Calculations on tetragonal AsIn$_{2}$LiS$_{2}$ (I$\bar{4}$m2, no. 119) with optB88-vdW yield a formation energy from the elements of -0.82 eV per atom.
Calculations on Pt2CuSi (Fmmm) with r2SCAN yield a density of 14.63 g/cm^3, a ⟨d$_{NN}$⟩ of 2.488 Å, a unit-cell edge length a of 7.246 Å, a b lattice parameter of 7.532 Å, a lattice parameter c of 8.014 Å and a mean bond length between the Cu site and its 2 nearest neighbours of 2.453 Å.